Calculated properties

Formula & Symmetry & System & Method & Remark & Highest phonon wavenumber at q = 0 (without LO–TO splitting) [cm⁻¹] \\
\hline
Si3CO8 & C2 & - & r2SCAN & without LO-TO splitting & 1229 \\
CaCd2Al2Se6 & P1 & - & r2SCAN & without LO-TO splitting & 384 \\
LaInF6 & Fm-3m & - & PBEsol & without LO-TO splitting & 584 \\
indium gallium phosphide In2GaP3 & I-4m2 & - & r2SCAN & without LO-TO splitting & 348 \\
Au2B & Pnnm & on the lattice of Pt2B & r2SCAN & without LO-TO splitting & 561 \\
FeAuF6 & R-3 & - & PBEsol & without LO-TO splitting & 503 \\
BaMgAg2V2O8 & P-3 & +0.75% uniaxial strain along [1-100] & HSE06 & without LO-TO splitting & 911 \\
cesium sodium arsenide CsNa2As & Fm-3m & - & PBEsol & without LO-TO splitting & 140 \\